DFT results

Crystal & Symmetry & Case & Functional & Remark & Result \\
\hline
Rb2NaRhBr6 (rubidium sodium rhodium bromide) & P-3m1, No. 164 & V_{Rb}⁰ defect, periodic cell with 30 atoms & DD-PBE0 & - & total spin moment per cell 1 μB; largest local spin magnetic moment μ_spin 0.281 μB \\
CrAs2 (chromium arsenide) & Pnn2, No. 34 & Se_{As} defect, 1/24 substitution & DFT (r2SCAN) & doubtful & total spin moment per cell 0.041 μB; largest local spin magnetic moment μ_spin 2.781 μB \\
TlSnGaF6 (thallium tin gallium fluoride) & P3, No. 143 & Sb_{Sn} defect, 1/6 substitution & DFT-PBEsol & - & total spin moment per cell 1 μB; largest local spin magnetic moment μ_spin 0.210 μB \\
ordered Mg0.25Zn0.75Se & P-43m, No. 215 & V_{Zn}⁰ defect, periodic cell with 32 atoms & hybrid DFT (HSE06) & doubtful & total spin moment per cell 0.250 μB; largest local spin magnetic moment μ_spin 0.034 μB \\
B1 TiC & - & Cr_{Ti} defect, 12.5% Cr doping & DFT (LDA) & doubtful: the smearing may have much effect on the result & total spin moment per cell 0.000 μB; largest local spin magnetic moment μ_spin 0.000 μB \\
PbZr3O7 (lead zirconium oxide) & P2_1/m, No. 11 & F_{O} defect (site 6 of 7), 1/28 substitution & DFT-PBEsol & - & total spin moment per cell 1 μB; largest local spin magnetic moment μ_spin 0.065 μB \\
hexagonal perovskite Ba3LaRu2O9 & - & O_{i}⁰ defect, periodic cell with 30 atoms & HLE17 & - & total spin moment per cell 7.995 μB; largest local spin magnetic moment μ_spin 1.845 μB \\
KNa2BiBr6 (potassium sodium bismuth bromide) & R3, No. 146 & V_{Na}⁰ defect (site 2 of 2), periodic cell with 30 atoms & SCAN+rVV10 & - & total spin moment per cell 1 μB; largest local spin magnetic moment μ_spin 0.081 μB \\
UOTe & P4/nmm, No. 129 & N_{O} defect, 1/8 substitution & HSE03 & - & total spin moment per cell 16.05 μB; largest local spin magnetic moment μ_spin 1.713 μB \\
zinc-blende CdS & F-43m & Hf substituting for Cd, 1 in 16 & vdW-DF2 & doubtful: the moment doesn't fit the electron count, so bands are partly filled on this k-mesh & total spin moment per cell 0.587 μB; largest local spin magnetic moment μ_spin 0.254 μB \\
CrPO4F & C2/c, No. 15 & P_{i}⁰ defect, periodic cell with 28 atoms & DFT (r2SCAN) & - & total spin moment per cell 13 μB; largest local spin magnetic moment μ_spin 3.294 μB \\
Ba2In2O5 (barium indium oxide) & P4/mmm, No. 123 & Cd_{In} defect, 1/8 substitution & DFT (r2SCAN) & doubtful: the moment doesn't fit the electron count, so bands are partly filled on this k-mesh & total spin moment per cell 0.556 μB; largest local spin magnetic moment μ_spin 0.076 μB \\
K2PbHgCl6 (potassium lead mercury chloride) & R3, No. 146 & Ba_{K} defect (site 2 of 2), 1/6 substitution & PBEsol+SOC & - & total spin moment per cell 0.997 μB; largest local spin magnetic moment μ_spin 0.357 μB; maximum absolute site-resolved orbital moment m_orb 0.002 μB \\
Na2HOBr & P2_1/m, No. 11 & V_{Br}⁰ defect, periodic cell with 30 atoms & DFT (r2SCAN) & - & total spin moment per cell 0.963 μB; largest local spin magnetic moment μ_spin 0.018 μB \\
AgCNS & Pnnm & Sb substituting for S, 1 in 16 & mBEEF & - & total spin moment per cell 1 μB; largest local spin magnetic moment μ_spin 0.220 μB \\
MgSe2 (magnesium selenide) & Pnnm, No. 58 & V_{Mg}⁰ defect, periodic cell with 24 atoms & r2SCAN+D3(BJ) & doubtful & total spin moment per cell 0.436 μB; largest local spin magnetic moment μ_spin 0.046 μB \\
wolframite-type NiMoO4 & P2/c & Pd substituting for Ni, 1 in 4 & DFT (r2SCAN) & doubtful: a missing or small moment may come from starting with too little spin, or none & total spin moment per cell 6.015 μB \\
titanite-type CaGe2O5 & C2/c & Zn substituting for Ge (6-fold site), 1 in 8 & r2SCAN+D3(BJ)-ATM & - & total spin moment per cell 2 μB; largest local spin magnetic moment μ_spin 0.680 μB \\
ordered USi0.5Ge0.5O4 & I-4, No. 82 & N_{O} defect (next to 1 Ge), 6.25% N doping & DFT-PBEsol & - & total spin moment per cell 7 μB; largest local spin magnetic moment μ_spin 1.548 μB \\
AlB4N5 & I-4, No. 82 & Hg_{Al} defect, 1/4 substitution & rMGGAC & - & total spin moment per cell 1 μB; largest local spin magnetic moment μ_spin 0.154 μB \\
Sr2FeAuO6 & R-3 & Ca substituting for Sr, 1 in 6 & DFT (r2SCAN) & not the ground state & total spin moment per cell 14.96 μB; largest local spin magnetic moment μ_spin 3.815 μB \\
alpha-WO3 & P4/ncc, No. 130 & Sc_{W} defect, 1/8 substitution & DFT-PBEsol & doubtful & total spin moment per cell 2.995 μB \\
RbSnCl3 (rubidium tin chloride) & R-3, No. 148 & Tl_{Sn} defect, 12.5% Tl doping & r2SCAN+D3(BJ) & - & total spin moment per cell 1 μB; largest local spin magnetic moment μ_spin 0.073 μB \\
wurtz-stannite Cu2FeSiS4 & - & B_{Si} defect, 1/4 substitution & BEEF-vdW & doubtful: the moment doesn't fit the electron count, so bands are partly filled on this k-mesh & total spin moment per cell 16.7 μB; largest local spin magnetic moment μ_spin 3.249 μB \\